LC-ωPBE-D3(BJ)/SMD//B3LYP-D4 run on aqueous Si-Ge scission with F⁻ as the etching species (Si(GeH₃)F₂-GeH₃ cluster for SiGe), associative attack at 1 molar etchant, with 3 more water molecules included explicitly (remark: this method missed its lab check) finished: ΔG of the product complex vs. separated reactants (25 °C) = -95.5 kJ/mol